First-principles data

V2MnIr (F-43m, #216) was studied in DFT-r2SCAN, where its logarithmic volume derivative of the magnetic moment equals 1.11 and its bulk modulus equals 195 GPa.
Dy2CoSi2 (C2/m) was studied in DFT-r2SCAN (remark: 4f moments left out), where its logarithmic volume derivative of the magnetic moment equals 1.45 and its bulk modulus equals 101 GPa.
Within DFT-r2SCAN, Gd2Mg3Ni2 (Cmmm) is found to have a logarithmic volume derivative of the magnetic moment of 0.02 and a bulk modulus of 53.0 GPa.
Within DFT-r2SCAN, Ag6SnF12 (R-3, #148) is found to have a logarithmic volume derivative of the magnetic moment of -0.01 and a bulk modulus of 62.3 GPa.